First-principles data

- amorphous In-Zn mixed oxide with a molar In-to-Zn ratio of 2:1, O atom (bonded to 3 In and 1 Zn; 3.01 Å from the defect) at an O vacancy (charge +2; the missing O was bonded to 3 In and 1 Zn; nearest metals Zn at 2.0 Å, In at 2.4 Å, In at 2.5 Å, In at 2.6 Å and In at 3.3 Å): HSE06 on r²SCAN geometries (remark: such values missed their lab check; a learned potential made the glass) quadrupole coupling C_Q of ¹⁷O -3.59 MHz
- amorphous In-Ga mixed oxide with a molar In-to-Ga ratio of 1:5, O atom (bonded to 2 In and 1 Ga; 3.59 Å from the defect) at an O vacancy holding one H (charge -1; as H on metal; the missing O was bonded to 1 In and 2 Ga; nearest metals In at 1.8 Å, Ga at 2.0 Å, Ga at 2.2 Å, Ga at 3.3 Å and Ga at 3.5 Å): LAK on r²SCAN geometries (remark: such values missed their lab check; a learned potential made the glass; metals trap two of the electrons, and in HSE06 such forms are almost never as stable as charge +1) quadrupole coupling C_Q of ¹⁷O 5.17 MHz
- amorphous Ga-Zn mixed oxide with a molar Ga-to-Zn ratio of 5:1, O atom (bonded to 3 Ga and 1 Zn at 1.87 to 2.23 Å), pristine structure from quench run 7: HSE06 on r²SCAN geometries (remark: such values missed their lab check; a learned potential made the glass) quadrupole coupling C_Q of ¹⁷O 3.45 MHz
- amorphous multicomponent oxide with In, Ga and Zn cations in a mole ratio of 2:3:1, O atom (bonded to 1 In, 1 Ga and 1 Zn; 3.49 Å from the defect) at an O vacancy holding two H (charge 0; as two H on metals; the missing O was bonded to 1 In and 2 Ga; nearest metals Ga at 2.0 Å, In at 2.1 Å, Ga at 2.5 Å, In at 3.0 Å and Ga at 3.4 Å): r2SCAN (remark: such values missed their lab check; a learned potential made the glass) quadrupole coupling C_Q of ¹⁷O 4.35 MHz, field-gradient asymmetry η 0.30
- amorphous Ga2O3, O atom (bonded to 3 Ga; 3.51 Å from the defect) at an O vacancy with one H 2.1 Å away (charge -1; as H on metal; the missing O was bonded to 3 Ga; the metals nearest to the vacant site are Ga at 1.4 Å, Ga at 1.6 Å, Ga at 2.2 Å, Ga at 3.2 Å and Ga at 3.6 Å): r2SCAN (remark: such values missed their lab check; a learned potential made the glass; metals trap two of the electrons) quadrupole coupling C_Q of ¹⁷O 4.81 MHz, field-gradient asymmetry η 0.52
- amorphous In-Ga mixed oxide with a molar In-to-Ga ratio of 1:2, O atom (bonded to 1 In and 3 Ga; 3.92 Å from the defect) at an O vacancy (charge +2; the missing O was bonded to 1 In and 2 Ga; nearest metals Ga at 1.7 Å, Ga at 2.0 Å, In at 2.5 Å, Ga at 3.0 Å and Ga at 3.0 Å): LAK on r²SCAN geometries (remark: such values missed their lab check; a learned potential made the glass) quadrupole coupling C_Q of ¹⁷O -1.73 MHz
- amorphous In-Ga mixed oxide with a molar In-to-Ga ratio of 1:1, O atom (bonded to 3 In and 1 Ga at 1.92 to 2.49 Å), pristine structure from quench run 6: r2SCAN (remark: such values missed their lab check; a learned potential made the glass; the sign means little, as η is near 1) quadrupole coupling C_Q of ¹⁷O 2.58 MHz, field-gradient asymmetry η 0.94
- amorphous In-Ga mixed oxide with a molar In-to-Ga ratio of 2:1, O atom (bonded to 3 In at 2.06 to 2.20 Å), pristine structure from quench run 4: r2SCAN (remark: such values missed their lab check; a learned potential made the glass) quadrupole coupling C_Q of ¹⁷O 4.51 MHz, field-gradient asymmetry η 0.82